A surface W atom (bonded to 10 W, and to Cl and P of the adsorbate; 0.1 Å above the adsorbate-free surface's top heavy atom) beside reacted PCl3 (split into P (on W) and 3 × Cl (on W)) on bare W(110) (coverage 0.88 per nm²) was studied in RPBE ΔSCF on r²SCAN+rVV10 geometries (remark: its lab check passed, but had no case like this; other products may be lower), where its core-level W 4f7/2 binding energy (from the Fermi level, calibrated to one measured line) equals 31.44 eV and its core-level W 4f7/2 binding-energy shift (relative to the substrate's own line) equals 0.05 eV.